Simulation summary

Q: What does GGA-PBEsol give for diffusion of the pair of substitutional Cl and a vacancy on Al sites along the coincidence interface of Al3Sc(111) with O-terminated α-quartz SiO2(0001) (matched at 3:4 surface cells, rotated by 30°, SiO2 strained by 1.7% and 1.7%) (remark: the same calculation in r2SCAN missed its lab check; an idealized interface; a lower structure may exist)?
A: The segregation energy from the same defect in bulk Al3Sc (negative if bound) is -4.25 eV.